Relaxed structures from a DFT study of an As dangling bond (backed by two Ga and one As) near the interface of Al2O3 on As-terminated GaAs(001)

They can include metastable forms and reference structures, such as a clean host or a free molecule. Learned potentials proposed many of the starting structures, and made any amorphous part.

A periodic cell (Al56As56Ga48H4O78S, charge -1, net moment 1 μB), relaxed in r2SCAN:
243
Lattice="11.3358 0 0 0 11.3358 0 -0.0883 -0.3394 31.3893" pbc="T T T"
As 1.669 6.95 0.033
H 11.24 5.035 0.218
As 7.671 7.585 0.215
As 0.962 0.636 0.286
As 3.756 3.502 0.348
As 10.125 3.995 0.269
As 10.5 10.166 0.584
As 4.776 10.198 0.671
As 6.55 0.524 0.888
Ga 2.79 5.383 1.534
Ga 8.665 5.525 1.585
Ga 0.297 8.145 1.627
Ga 0.039 2.461 1.756
Ga 5.477 2.641 1.787
Ga 5.903 8.334 1.825
Ga 2.76 11.167 1.836
Ga 8.632 10.986 2.03
As 7.135 4.05 3.003
As 4.326 6.797 3.009
As 1.438 3.984 3.141
As 10.047 6.872 3.115
As 1.52 9.585 3.226
As 4.185 1.2 3.325
As 9.937 1.228 3.309
As 7.19 9.621 3.437
Ga 5.712 5.418 4.489
Ga 8.481 2.676 4.597
Ga 0.031 5.372 4.555
Ga 2.969 8.173 4.565
Ga 0.063 11.036 4.609
Ga 2.799 2.646 4.67
Ga 8.644 8.153 4.693
Ga 5.664 11.107 4.682
As 7.111 1.205 6.038
As 4.307 4.033 6.01
As 9.94 4.013 6.04
As 1.488 6.782 5.982
As 7.124 6.76 6.026
As 1.435 1.142 6.057
As 4.289 9.619 6.055
As 10.002 9.642 6.069
Ga 0.001 2.546 7.449
Ga 5.68 2.595 7.445
Ga 0.088 8.195 7.43
Ga 5.721 8.21 7.445
Ga 8.537 11.075 7.436
Ga 2.875 5.399 7.45
Ga 8.522 5.377 7.479
Ga 2.859 11.047 7.462
As 4.287 1.147 8.861
As 9.938 1.133 8.892
As 1.443 3.957 8.859
As 7.102 3.964 8.896
As 4.289 6.814 8.881
As 9.967 6.805 8.854
As 1.455 9.608 8.881
As 7.129 9.638 8.861
Ga 2.856 2.54 10.288
Ga 8.509 2.539 10.31
Ga 0.012 5.361 10.277
Ga 5.697 5.397 10.299
Ga 2.865 8.208 10.315
Ga 8.543 8.205 10.277
Ga 0.011 11.003 10.284
Ga 5.713 11.069 10.277
As 1.437 1.083 11.674
As 7.131 1.108 11.749
As 4.278 3.981 11.701
As 9.892 3.99 11.717
As 1.434 6.751 11.711
As 7.14 6.786 11.724
As 9.917 9.601 11.732
As 4.291 9.657 11.691
Ga 11.292 2.482 13.02
Ga 5.725 2.594 13.107
Ga -0.036 8.117 13.113
Ga 5.732 8.254 13.076
Ga 2.872 11.046 13.136
Ga 2.843 5.346 13.16
Ga 8.488 5.366 13.243
Ga 8.529 11.007 13.212
As 1.395 3.803 14.442
As 9.988 1.111 14.548
As 4.293 1.22 14.494
As 4.339 6.843 14.492
As 1.42 9.528 14.453
As 7.073 9.572 14.63
As 7.072 3.916 14.685
As 9.938 6.762 14.679
Ga 11.258 5.064 15.916
Ga 2.866 8.2 15.901
Ga 0.153 10.997 15.915
Ga 5.68 11.153 15.919
Ga 2.824 2.52 16.004
Ga 5.516 5.331 16.028
Ga 8.561 2.444 16.087
Ga 8.565 8.251 16.149
As 1.944 6.112 17.003
As 3.728 10.203 17.174
As 9.63 10.16 17.179
As 1.887 0.628 17.413
As 3.718 4.385 17.449
As 10.167 3.588 17.5
As 7.073 6.675 17.528
As 7.051 1.041 17.558
H 5.954 2.127 17.724
H 1.502 6.404 18.413
Al 8.717 5.169 18.606
Al 10.049 9.797 19.451
Al 4.219 10.191 19.539
O 9.762 6.043 19.717
Al 6.384 7.314 19.761
O 10.908 8.277 19.977
O 5.288 0.223 20.126
O 5.035 8.647 20.053
O 8.397 10.079 20.124
O 8.179 4.285 20.153
O 2.551 10.241 20.218
Al 7.253 0.073 20.302
O 2.701 1.915 20.348
O 2.216 7.395 20.331
Al 1.463 0.508 20.523
O 5.449 3.164 20.468
O 5.135 6.173 20.543
Al 1.187 8.995 20.463
O 0.057 10.591 20.49
O 8.259 1.536 20.554
Al 4.413 1.707 20.653
O 0.244 1.904 20.678
O 0.368 4.578 20.728
Al 7.242 2.999 20.795
Al 3.932 7.464 20.777
O 7.763 7.679 20.783
O 2.843 4.604 20.915
Al 9.605 7.358 20.933
Al 9.893 4.693 20.96
Al 1.56 5.838 20.977
Al 1.524 3.199 21.06
Al 4.587 4.608 21.22
Al 9.961 1.589 21.324
Al 7.875 9.192 21.838
O 9.665 3.198 22.084
O 9.604 8.85 22.147
O 7.168 10.866 22.109
O 9.783 6.009 22.189
O 1.054 8.976 22.246
O 1.721 0.575 22.386
O 4.342 1.633 22.427
Al 10.924 10.059 22.439
O 10.103 0.325 22.534
O 3.772 7.664 22.507
O 7 2.828 22.559
O 1.419 6.306 22.697
O 4.805 4.367 22.945
O 1.471 3.389 23.019
O 4.03 10.18 22.968
Al 2.103 7.905 23.144
O 6.669 8.477 23.087
Al 3.348 0.35 23.174
Al 4.949 8.81 23.245
Al 5.453 2.585 23.418
Al 8.534 2.981 23.436
Al 1.237 1.744 23.687
Al 7.379 0.108 23.79
Al 1.407 5.001 23.916
Al 9.579 5.883 23.916
O 8.491 1.451 24.233
O 8.533 4.459 24.338
O 11.146 10.239 24.258
O 5.83 0.674 24.391
O 8.701 7.34 24.363
Al 9.927 0.319 24.526
O 8.588 10.32 24.527
O 2.59 1.029 24.639
O 11.093 1.774 24.6
Al 4.688 4.902 24.736
O 11.121 5.367 24.717
Al 6.78 7.596 24.732
O 2.892 5.436 24.801
O 2.097 8.515 24.812
O 5.024 8.229 24.905
O 5.421 3.233 25.008
O 6.293 5.888 25.018
Al 9.099 8.8 25.293
Al 0.705 9.437 25.505
Al 7.587 4.9 25.806
Al 3.637 8.737 25.868
Al 5.368 0.248 26.057
O 7.536 8.518 26.173
O 4.029 10.436 26.166
O 10.646 8.554 26.276
Al 2.583 0.662 26.418
Al 10.975 2.01 26.384
O 10.096 0.439 26.488
O 8.961 5.777 26.522
O 4.322 4.683 26.618
Al 10.795 5.193 26.554
O 1.551 10.446 26.634
Al 2.903 5.695 26.743
O 4.244 1.529 26.779
O 1.346 2.025 26.768
Al 5.212 3.169 26.785
O 6.78 0.226 27.01
O 10.294 3.518 26.992
O 6.922 3.838 27.02
O 1.193 5.361 26.968
O 3.384 7.435 27.01
Al 7.449 8.414 27.892
Al 10.935 8.155 28.111
Al 10.156 0.029 28.237
Al 8.815 6.073 28.299
O 10.597 6.212 28.26
O 7.14 6.747 28.331
O 2.381 0.616 28.49
Al 1.7 10.318 28.461
Al 1.345 2.341 28.572
O 5.315 2.831 28.587
O 1.219 7.599 28.558
O -0.063 9.979 28.602
Al 6.871 -0.045 28.707
Al 4.055 1.467 28.698
O 10.834 1.636 28.716
O 9.141 8.243 28.659
Al 6.899 3.797 28.841
O 2.961 5.63 28.816
O 2.965 2.918 28.866
Al 1.037 5.671 28.875
Al 3.042 7.554 28.851
O 6.547 9.473 28.939
Al 10.16 3.394 28.967
O 8.621 4.452 28.997
O 3.069 9.393 28.993
O 0.528 3.916 29.109
O 8.69 10.793 29.069
O 5.058 0.079 29.191
Al 4.046 4.203 29.516
O 4.718 7.714 29.544
O 5.719 4.964 29.604
Al 4.766 9.608 29.614
Al 6.078 6.65 29.804
S 7.412 1.877 30.001
Al 8.861 9.313 30.175
H 8.699 1.781 30.384

A periodic cell (Al56As56Ga48H4O78S), relaxed in r2SCAN:
243
Lattice="11.3358 0 0 0 11.3358 0 -0.0883 -0.3394 31.3893" pbc="T T T"
As 1.609 6.944 0.148
As 10.146 3.986 0.173
As 3.645 3.487 0.261
As 0.831 0.355 0.383
H 11.214 5.072 0.36
As 7.475 7.271 0.362
As 10.272 9.979 0.57
As 4.8 10.11 0.773
As 6.49 0.535 1.313
Ga 2.681 5.328 1.599
Ga 8.479 5.344 1.559
Ga 11.254 2.429 1.708
Ga 0.13 7.977 1.719
Ga 5.822 8.13 1.921
Ga 2.694 10.94 1.914
Ga 5.228 2.649 1.956
Ga 8.57 10.798 2.221
As 7.029 3.926 3.078
As 4.211 6.681 3.107
As 9.881 6.683 3.142
As 1.355 3.86 3.16
As 9.908 1.128 3.322
As 1.376 9.439 3.29
As 3.997 1.09 3.399
As 7.093 9.426 3.546
Ga 8.398 2.54 4.633
Ga 5.632 5.327 4.572
Ga 11.264 5.254 4.579
Ga 2.839 8.041 4.641
Ga -0.003 10.95 4.678
Ga 5.574 10.99 4.729
Ga 2.658 2.545 4.768
Ga 8.562 7.987 4.783
As 1.373 6.652 6.033
As 1.33 1.043 6.148
As 7.029 1.086 6.068
As 4.215 3.925 6.053
As 9.845 3.9 6.069
As 7.034 6.642 6.116
As 4.178 9.518 6.088
As 9.919 9.534 6.099
Ga 5.605 2.495 7.48
Ga 11.232 2.459 7.513
Ga 2.789 5.296 7.499
Ga 8.448 5.264 7.538
Ga 0.001 8.1 7.475
Ga 5.629 8.126 7.49
Ga 2.782 10.953 7.522
Ga 8.457 10.963 7.475
As 9.843 1.037 8.929
As 4.216 1.059 8.897
As 1.357 3.867 8.9
As 7.021 3.862 8.934
As 4.201 6.727 8.91
As 9.885 6.717 8.891
As 1.374 9.514 8.916
As 7.044 9.55 8.897
Ga 2.787 2.461 10.321
Ga 8.432 2.453 10.35
Ga 5.625 5.322 10.322
Ga 11.278 5.291 10.313
Ga 2.792 8.129 10.349
Ga 8.467 8.126 10.312
Ga 11.274 10.923 10.315
Ga 5.646 10.995 10.315
As 1.369 1.007 11.694
As 4.207 3.916 11.72
As 9.82 3.922 11.733
As 1.365 6.682 11.738
As 7.064 6.713 11.748
As 4.218 9.585 11.712
As 7.059 1.039 11.782
As 9.847 9.532 11.756
Ga 11.234 2.427 13.025
Ga 5.665 2.547 13.124
Ga 11.243 8.061 13.132
Ga 5.664 8.195 13.095
Ga 2.783 5.289 13.182
Ga 2.814 10.983 13.158
Ga 8.472 10.954 13.234
Ga 8.43 5.309 13.259
As 1.338 3.746 14.449
As 4.238 1.17 14.497
As 4.27 6.792 14.513
As 1.363 9.471 14.476
As 9.935 1.073 14.552
As 7.016 9.519 14.63
As 7.015 3.871 14.698
As 9.889 6.705 14.683
Ga 11.212 5.015 15.921
Ga 2.813 8.159 15.936
Ga 0.095 10.958 15.911
Ga 5.643 11.115 15.913
Ga 2.781 2.479 16.002
Ga 5.469 5.294 16.035
Ga 8.519 2.415 16.09
Ga 8.521 8.206 16.131
As 1.902 6.046 17.023
As 9.556 10.136 17.142
As 3.689 10.184 17.163
As 1.835 0.596 17.404
As 3.684 4.325 17.449
As 7.027 1.008 17.545
As 10.106 3.573 17.515
As 7.032 6.682 17.503
H 5.93 2.095 17.72
H 1.413 6.275 18.44
Al 8.691 5.217 18.582
Al 10.048 9.854 19.405
Al 4.254 10.271 19.505
O 9.744 6.129 19.662
Al 6.407 7.405 19.721
O 10.919 8.343 19.942
O 5.084 8.745 20.018
O 5.316 0.302 20.085
O 8.421 10.153 20.115
O 2.738 2.008 20.243
O 8.183 4.367 20.154
O 2.254 7.51 20.221
O 2.587 10.326 20.171
Al 7.276 0.145 20.275
Al 1.488 0.589 20.38
O 5.487 3.263 20.413
O 5.143 6.27 20.448
Al 1.209 9.086 20.381
O 0.072 10.667 20.399
O 8.26 1.625 20.546
Al 4.451 1.81 20.561
O 0.269 1.983 20.587
O 0.368 4.652 20.603
Al 3.957 7.564 20.704
Al 7.25 3.089 20.811
O 2.856 4.703 20.788
Al 1.562 5.931 20.773
O 7.762 7.763 20.78
Al 1.548 3.289 20.918
Al 9.901 4.777 20.901
Al 9.608 7.439 20.893
Al 4.602 4.712 21.128
Al 9.992 1.682 21.263
Al 7.889 9.26 21.849
O 9.704 3.29 22.047
O 9.765 6.081 22.143
O 9.624 8.921 22.131
O 7.216 10.943 22.108
O 1.081 9.066 22.157
O 1.782 0.636 22.252
O 4.41 1.708 22.332
O 3.781 7.728 22.438
Al 10.954 10.144 22.361
O 10.147 0.421 22.472
O 1.352 6.384 22.499
O 7.017 2.925 22.59
O 4.851 4.547 22.844
O 1.512 3.471 22.864
O 4.165 10.258 22.912
Al 3.41 0.396 22.995
Al 2.089 7.93 23.016
O 6.697 8.548 23.154
Al 4.953 8.827 23.256
Al 5.452 2.615 23.436
Al 8.585 3.083 23.403
Al 1.365 1.824 23.534
Al 7.521 0.241 23.743
Al 1.343 5.08 23.698
Al 9.563 5.969 23.863
O 8.648 1.568 24.216
O 11.234 10.366 24.157
O 8.525 4.544 24.338
O 6.025 0.944 24.376
O 8.765 7.41 24.442
Al 10.068 0.433 24.489
O 2.744 1.134 24.468
O -0.031 1.858 24.548
O 8.67 10.432 24.549
Al 4.602 5.073 24.583
O 11.117 5.397 24.622
O 2.772 5.628 24.61
O 2.08 8.512 24.669
Al 6.747 7.689 24.802
O 4.926 3.322 24.927
O 4.943 8.255 24.927
O 6.295 5.959 24.979
Al 9.12 8.906 25.333
Al 0.793 9.553 25.379
Al 7.529 4.948 25.787
Al 3.505 8.991 25.815
O 4.248 10.592 25.943
Al 5.616 0.357 26.009
Al 2.855 0.558 26.158
Al -0.001 2.028 26.323
O 7.578 8.523 26.261
O 10.737 8.774 26.261
O 10.354 0.539 26.427
Al 10.835 5.161 26.445
Al 2.757 6.031 26.439
O 1.894 10.388 26.395
O 4.184 5.043 26.481
O 9.007 5.655 26.605
Al 4.737 3.378 26.699
O 4.433 1.513 26.808
O 1.71 1.91 26.773
O 10.614 3.498 26.926
O 6.588 3.887 26.876
O 6.956 0.036 26.986
O 1.132 5.625 26.953
O 3.188 7.697 26.991
Al 7.706 8.41 27.994
Al 11.131 8.676 28.072
Al 10.399 0.31 28.182
O 3.691 3.154 28.393
Al 8.844 5.675 28.389
Al 1.764 2.397 28.517
O 7.421 6.74 28.511
Al 6.815 3.64 28.627
O 9.428 8.545 28.597
O 0.219 10.33 28.635
Al 6.969 0.182 28.713
Al 4.425 1.41 28.718
O 11.195 1.792 28.685
O 10.553 5.513 28.673
O 1.049 7.625 28.654
O 6.155 2.042 28.796
Al 2.962 7.715 28.813
Al 10.561 3.552 28.929
O 8.501 4.012 28.877
Al 1.05 5.752 28.937
O 8.896 -0.064 28.959
O 2.644 0.897 29.032
O 2.934 5.868 28.965
O 5.174 -0.179 29.105
O 1.06 3.902 29.115
O 5.656 4.871 29.349
O 4.855 7.813 29.311
O 2.972 9.471 29.34
O 7.144 9.535 29.262
Al 1.758 10.75 29.531
Al 3.904 4.482 29.602
Al 6.092 6.574 29.75
Al 4.763 9.572 29.762
Al 8.869 9.729 29.893
H 6.717 2.258 30.999
S 7.57 1.219 31.069

A periodic cell (Al56As56Ga48H4O78S, charge +1, net moment 1 μB), relaxed in r2SCAN:
243
Lattice="11.3358 0 0 0 11.3358 0 -0.0883 -0.3394 31.3893" pbc="T T T"
As 10.131 3.989 0.19
As 3.645 3.501 0.28
As 1.208 6.592 0.3
As 0.833 0.361 0.388
H 11.237 5.157 0.387
As 7.476 7.28 0.364
As 10.268 9.99 0.577
As 4.813 10.132 0.769
As 6.488 0.545 1.335
Ga 8.451 5.35 1.573
Ga 11.243 2.428 1.723
Ga 2.693 5.241 1.725
Ga 0.011 8.018 1.847
Ga 5.827 8.145 1.919
Ga 2.698 10.965 1.919
Ga 5.219 2.651 1.972
Ga 8.562 10.797 2.24
As 7.019 3.923 3.09
As 4.194 6.704 3.11
As 1.322 3.822 3.225
As 9.815 6.665 3.209
As 9.895 1.132 3.334
As 1.389 9.446 3.298
As 3.992 1.092 3.418
As 7.08 9.427 3.562
Ga 5.61 5.318 4.58
Ga 11.244 5.252 4.627
Ga 8.384 2.538 4.657
Ga 2.822 8.036 4.673
Ga 11.314 10.947 4.69
Ga 5.562 10.987 4.75
Ga 2.646 2.515 4.816
Ga 8.515 7.987 4.837
As 7.017 1.082 6.082
As 4.199 3.921 6.066
As 9.825 3.891 6.094
As 1.358 6.649 6.056
As 6.992 6.63 6.14
As 4.164 9.515 6.104
As 9.905 9.53 6.113
As 1.309 1.019 6.174
Ga 11.217 2.449 7.538
Ga 5.593 2.493 7.498
Ga 2.776 5.29 7.522
Ga -0.016 8.098 7.498
Ga 5.604 8.121 7.52
Ga 8.445 10.962 7.495
Ga 8.424 5.258 7.56
Ga 2.768 10.94 7.551
As 9.829 1.03 8.947
As 4.203 1.055 8.907
As 1.344 3.859 8.912
As 4.182 6.721 8.931
As 9.866 6.712 8.901
As 1.359 9.505 8.936
As 7.031 9.545 8.907
As 7.005 3.856 8.951
Ga 2.776 2.455 10.336
Ga 5.612 5.317 10.34
Ga 11.262 5.285 10.324
Ga 8.453 8.121 10.328
Ga 11.261 10.917 10.333
Ga 5.634 10.991 10.328
Ga 8.419 2.448 10.368
Ga 2.775 8.121 10.372
As 1.359 1 11.704
As 4.194 3.91 11.729
As 9.808 3.917 11.741
As 1.35 6.672 11.748
As 4.207 9.58 11.719
As 7.046 1.032 11.791
As 7.051 6.708 11.758
As 9.834 9.525 11.766
Ga 11.225 2.424 13.032
Ga 5.654 2.542 13.133
Ga 11.231 8.054 13.142
Ga 5.652 8.191 13.104
Ga 2.771 5.282 13.191
Ga 8.461 10.948 13.243
Ga 2.805 10.977 13.169
Ga 8.419 5.304 13.27
As 4.23 1.165 14.502
As 1.331 3.739 14.454
As 4.257 6.786 14.517
As 1.354 9.463 14.48
As 9.926 1.068 14.553
As 7.008 9.512 14.632
As 7.007 3.865 14.702
As 9.882 6.698 14.688
Ga 11.205 5.006 15.924
Ga 2.803 8.152 15.943
Ga 0.086 10.953 15.911
Ga 5.637 11.109 15.914
Ga 2.774 2.473 16.007
Ga 5.461 5.289 16.036
Ga 8.513 2.409 16.092
Ga 8.515 8.2 16.131
As 1.894 6.035 17.029
As 9.543 10.134 17.135
As 3.682 10.177 17.158
As 1.828 0.588 17.402
As 7.022 1.001 17.544
As 10.102 3.563 17.515
As 3.68 4.318 17.45
As 7.028 6.678 17.493
H 5.926 2.088 17.723
H 1.398 6.254 18.448
Al 8.69 5.217 18.568
Al 10.055 9.854 19.393
Al 4.263 10.269 19.492
O 9.748 6.132 19.643
Al 6.418 7.406 19.71
O 10.93 8.343 19.931
O 5.098 8.748 20.012
O 5.322 0.298 20.078
O 8.188 4.37 20.144
O 8.431 10.154 20.11
O 2.748 2.009 20.228
O 2.268 7.521 20.201
O 2.598 10.33 20.165
Al 7.284 0.146 20.257
Al 1.497 0.59 20.358
O 5.495 3.259 20.395
O 5.152 6.269 20.43
Al 1.22 9.091 20.367
O 0.078 10.669 20.388
O 8.27 1.624 20.534
Al 4.46 1.808 20.546
O 0.278 1.982 20.569
O 0.374 4.652 20.577
Al 1.566 5.937 20.727
Al 3.968 7.564 20.686
Al 7.258 3.088 20.794
O 2.862 4.708 20.764
O 7.771 7.765 20.77
Al 1.555 3.291 20.886
Al 9.908 4.777 20.878
Al 9.617 7.44 20.875
Al 4.609 4.71 21.098
Al 10.002 1.682 21.245
Al 7.9 9.265 21.832
O 9.718 3.291 22.031
O 9.774 6.081 22.123
O 9.634 8.922 22.123
O 1.093 9.074 22.144
O 7.221 10.945 22.098
O 1.79 0.636 22.237
O 4.422 1.705 22.32
Al 10.963 10.146 22.343
O 3.794 7.727 22.422
O 10.16 0.426 22.465
O 1.352 6.391 22.457
O 7.028 2.926 22.575
O 1.518 3.469 22.834
O 4.863 4.542 22.817
Al 3.414 0.4 22.98
Al 2.098 7.929 22.988
O 4.15 10.252 22.953
O 6.707 8.551 23.147
Al 4.963 8.824 23.243
Al 5.465 2.616 23.421
Al 8.596 3.086 23.383
Al 1.373 1.827 23.507
Al 1.345 5.08 23.639
Al 7.533 0.249 23.727
Al 9.57 5.974 23.838
O 11.238 10.361 24.149
O 8.661 1.575 24.206
O 8.537 4.548 24.323
O 6.041 0.957 24.368
O 8.781 7.412 24.437
Al 10.078 0.437 24.469
O 2.752 1.147 24.456
O -0.016 1.861 24.533
Al 4.622 5.078 24.541
O 2.784 5.629 24.546
O 8.68 10.441 24.544
O 11.133 5.4 24.595
O 2.08 8.482 24.654
Al 6.755 7.699 24.793
O 4.954 3.339 24.916
O 4.948 8.261 24.92
O 6.303 5.966 24.965
Al 9.137 8.912 25.317
Al 0.804 9.54 25.356
Al 7.539 4.954 25.767
Al 3.508 9.023 25.787
Al 5.641 0.38 26.001
O 4.277 10.611 25.954
Al 2.877 0.563 26.138
Al 0.023 2.031 26.298
Al 2.754 6.068 26.325
O 7.596 8.529 26.254
O 10.756 8.771 26.261
O 10.376 0.551 26.429
Al 10.85 5.164 26.403
O 1.933 10.366 26.359
O 4.159 5.06 26.462
O 9.025 5.649 26.59
Al 4.743 3.406 26.684
O 4.451 1.539 26.802
O 1.725 1.896 26.778
O 10.656 3.506 26.917
O 6.591 3.914 26.878
O 1.155 5.653 26.925
O 6.98 0.062 26.983
O 3.193 7.702 26.958
Al 7.729 8.419 27.983
Al 11.154 8.685 28.069
Al 10.421 0.326 28.182
O 3.702 3.172 28.405
Al 8.866 5.678 28.369
Al 1.779 2.4 28.517
O 7.449 6.747 28.506
Al 6.831 3.651 28.622
O 9.45 8.557 28.598
O 0.247 10.342 28.628
Al 6.988 0.196 28.707
Al 4.445 1.422 28.701
O 11.211 1.807 28.709
O 10.576 5.525 28.66
O 1.072 7.631 28.68
O 6.175 2.052 28.806
Al 2.998 7.728 28.756
Al 10.583 3.565 28.906
O 8.526 4.016 28.869
Al 1.076 5.758 28.852
O 8.917 -0.051 28.966
O 2.666 0.904 29.042
O 5.189 -0.17 29.091
O 1.083 3.923 29.097
O 2.93 5.917 29.093
O 4.878 7.825 29.288
O 7.16 9.541 29.256
O 5.668 4.882 29.352
O 2.983 9.456 29.368
Al 1.779 10.758 29.534
Al 3.917 4.494 29.622
Al 6.115 6.583 29.735
Al 4.794 9.582 29.753
Al 8.883 9.738 29.886
H 6.718 2.249 30.998
S 7.569 1.21 31.083

A periodic cell (Al56As56Ga48H4O78S, charge +1, net moment 1 μB), relaxed in r2SCAN:
243
Lattice="11.3358 0 0 0 11.3358 0 -0.0883 -0.3394 31.3893" pbc="T T T"
As 10.131 4 0.191
As 3.561 3.54 0.284
As 1.193 6.63 0.3
As 0.819 0.362 0.385
H 11.239 5.154 0.388
As 7.476 7.289 0.364
As 10.235 10.002 0.592
As 4.816 10.141 0.766
As 6.445 0.618 1.283
Ga 8.446 5.357 1.572
Ga 11.252 2.448 1.729
Ga 2.662 5.28 1.735
Ga 5.197 2.703 1.886
Ga -0.005 8.036 1.857
Ga 5.823 8.153 1.916
Ga 2.695 10.978 1.918
Ga 8.523 10.834 2.279
As 7.001 3.931 3.067
As 4.186 6.721 3.112
As 1.315 3.842 3.238
As 9.808 6.672 3.212
As 9.895 1.154 3.34
As 1.386 9.46 3.298
As 4.01 1.123 3.383
As 7.057 9.44 3.567
Ga 8.367 2.557 4.649
Ga 5.605 5.326 4.57
Ga 11.232 5.263 4.637
Ga 2.817 8.052 4.677
Ga 5.545 11.009 4.744
Ga 11.314 10.958 4.692
Ga 2.659 2.525 4.804
Ga 8.511 8.001 4.832
As 7.009 1.094 6.077
As 4.198 3.934 6.064
As 9.81 3.902 6.095
As 6.985 6.643 6.132
As 1.353 6.662 6.057
As 4.156 9.532 6.103
As 9.9 9.543 6.11
As 1.314 1.035 6.165
Ga 5.589 2.504 7.496
Ga 11.213 2.459 7.529
Ga 2.772 5.301 7.519
Ga 5.598 8.133 7.514
Ga 11.313 8.11 7.498
Ga 8.439 10.974 7.491
Ga 8.414 5.273 7.559
Ga 2.76 10.953 7.551
As 9.826 1.04 8.942
As 4.199 1.066 8.905
As 1.339 3.869 8.907
As 7 3.866 8.95
As 4.178 6.731 8.927
As 9.86 6.722 8.899
As 1.354 9.515 8.934
As 7.026 9.554 8.903
Ga 2.77 2.464 10.334
Ga 5.606 5.326 10.338
Ga 11.258 5.293 10.321
Ga 8.447 8.13 10.325
Ga 11.256 10.925 10.331
Ga 5.63 10.999 10.325
Ga 8.416 2.457 10.364
Ga 2.771 8.129 10.369
As 1.355 1.008 11.701
As 4.19 3.917 11.727
As 9.805 3.924 11.738
As 1.346 6.679 11.745
As 4.204 9.587 11.717
As 7.043 1.039 11.788
As 7.047 6.715 11.755
As 9.83 9.532 11.763
Ga 11.221 2.429 13.031
Ga 5.65 2.548 13.129
Ga 11.227 8.06 13.139
Ga 5.648 8.197 13.102
Ga 2.767 5.288 13.19
Ga 2.801 10.984 13.166
Ga 8.457 10.953 13.24
Ga 8.415 5.309 13.267
As 4.226 1.17 14.5
As 1.328 3.742 14.451
As 4.255 6.79 14.515
As 1.351 9.468 14.476
As 9.923 1.071 14.551
As 7.005 9.516 14.631
As 7.003 3.869 14.699
As 9.878 6.702 14.684
Ga 11.202 5.01 15.919
Ga 2.8 8.156 15.939
Ga 0.084 10.955 15.91
Ga 5.635 11.114 15.911
Ga 2.771 2.476 16.007
Ga 5.459 5.292 16.035
Ga 8.509 2.411 16.089
Ga 8.513 8.202 16.129
As 1.889 6.041 17.025
As 9.544 10.134 17.136
As 3.682 10.179 17.154
As 1.826 0.589 17.402
As 3.675 4.324 17.448
As 7.02 1.003 17.542
As 10.105 3.56 17.508
As 7.032 6.673 17.492
H 5.923 2.089 17.722
H 1.39 6.261 18.441
Al 8.693 5.208 18.568
Al 10.056 9.841 19.392
Al 4.264 10.257 19.489
O 9.749 6.119 19.646
Al 6.419 7.394 19.711
O 10.93 8.331 19.93
O 5.097 8.734 20.008
O 5.325 0.285 20.078
O 8.19 4.355 20.14
O 8.431 10.139 20.11
O 2.751 1.998 20.226
O 2.269 7.507 20.2
O 2.599 10.317 20.16
Al 7.285 0.131 20.262
Al 1.5 0.577 20.355
O 5.496 3.248 20.395
O 5.155 6.256 20.434
Al 1.222 9.078 20.364
O 0.081 10.656 20.386
O 8.272 1.609 20.534
Al 4.463 1.795 20.546
O 0.281 1.97 20.569
O 0.375 4.64 20.576
Al 1.567 5.924 20.729
Al 3.97 7.55 20.686
Al 7.26 3.074 20.791
O 2.864 4.697 20.764
O 7.772 7.75 20.772
Al 1.558 3.28 20.884
Al 9.908 4.763 20.879
Al 9.618 7.426 20.879
Al 4.611 4.697 21.102
Al 10.005 1.669 21.245
Al 7.901 9.248 21.835
O 9.718 3.278 22.031
O 9.769 6.064 22.127
O 9.636 8.907 22.124
O 1.096 9.06 22.14
O 7.223 10.928 22.099
O 1.797 0.621 22.234
O 4.426 1.692 22.319
Al 10.966 10.131 22.339
O 3.795 7.711 22.422
O 10.162 0.41 22.461
O 1.351 6.377 22.458
O 7.029 2.912 22.572
O 1.523 3.458 22.83
O 4.861 4.521 22.822
Al 3.421 0.385 22.979
Al 2.099 7.915 22.986
O 4.154 10.235 22.953
O 6.709 8.532 23.149
Al 4.965 8.806 23.246
Al 5.467 2.606 23.421
Al 8.596 3.07 23.383
Al 1.381 1.815 23.5
Al 1.343 5.066 23.64
Al 7.535 0.233 23.729
Al 9.562 5.951 23.842
O 11.245 10.348 24.142
O 8.665 1.558 24.204
O 8.528 4.525 24.332
O 6.041 0.943 24.363
O 8.778 7.393 24.438
Al 10.085 0.423 24.46
O 2.758 1.136 24.454
O -0.011 1.854 24.519
Al 4.623 5.059 24.549
O 2.784 5.611 24.546
O 8.684 10.425 24.541
O 11.128 5.38 24.595
O 2.082 8.467 24.653
Al 6.758 7.676 24.795
O 4.977 3.326 24.926
O 4.949 8.241 24.922
O 6.302 5.943 24.979
Al 9.137 8.896 25.313
Al 0.806 9.527 25.353
Al 7.527 4.917 25.784
Al 3.509 9.008 25.787
O 4.281 10.597 25.948
Al 5.64 0.372 25.997
Al 2.881 0.548 26.136
Al 0.033 2.02 26.283
Al 2.753 6.051 26.325
O 7.598 8.512 26.253
O 10.756 8.758 26.256
O 10.398 0.534 26.407
Al 10.843 5.144 26.405
O 1.938 10.35 26.355
O 4.156 5.041 26.465
O 9.016 5.624 26.592
Al 4.749 3.391 26.698
O 4.454 1.525 26.808
O 1.729 1.879 26.778
O 10.655 3.484 26.913
O 6.586 3.885 26.919
O 1.152 5.633 26.918
O 6.983 0.073 26.975
O 3.192 7.687 26.958
Al 7.737 8.38 27.979
Al 11.154 8.66 28.062
Al 10.443 0.301 28.155
O 3.696 3.153 28.41
Al 8.859 5.649 28.371
Al 1.784 2.385 28.519
O 7.44 6.716 28.509
O 10.573 5.503 28.649
O 9.457 8.51 28.6
O 0.257 10.315 28.618
Al 6.992 0.141 28.701
Al 4.446 1.394 28.707
O 11.213 1.783 28.708
Al 6.825 3.613 28.677
O 1.069 7.606 28.671
Al 1.07 5.736 28.84
Al 2.989 7.707 28.755
O 8.941 -0.103 28.907
O 6.152 2.025 28.878
Al 10.579 3.54 28.901
O 8.528 3.988 28.878
O 5.184 -0.211 29.069
O 2.667 0.885 29.051
O 1.077 3.905 29.094
O 2.92 5.898 29.086
O 7.17 9.514 29.234
O 4.867 7.803 29.297
O 5.66 4.862 29.38
O 2.97 9.433 29.374
Al 1.774 10.74 29.538
Al 3.905 4.479 29.625
Al 6.108 6.565 29.744
Al 4.775 9.559 29.754
Al 8.888 9.712 29.869
S 7.603 1.105 30.976
H 8.765 0.51 31.342
